DFT results

According to MACE-MPA-0 (machine-learned potential), a (100) slab of VNb (Cmmm, orthorhombic) (9.6 Å thick film) has a surface energy per unit area of 2.25 J m-2.